Zn3V2O8 (C2/m) by DFT-HSE06 => lattice thermal conductivity along the a axis at 300 K from the Boltzmann transport equation with HSE06 3.82 W/m-K, HSE06-BTE κ$_l$ ∥ b at 300 K 2.87 W/m-K, c-axis κ$_l$ at T = 300 K obtained by solving the BTE at the HSE06 level 3.18 W/m-K, Λ$_{50}$ at 300 K (phonon BTE, HSE06) 19.1 nm, HSE06-BTE average κ$_{lat}$ at 300 K with no isotope scattering 3.28 W/m-K, four-phonon scattering rate normalized to the total rate for heat-carrying phonons at 300 K (BTE at the HSE06 level) 13.3 %